Calculated properties

* ScZr2Sb in P42/mmc, (111) surface: DFT-PBEsol surface energy 1.44 J/m²
* Ba11Sr4YO16 in I4/mmm, (001) surface: DFT-r2SCAN surface energy 0.39 J/m²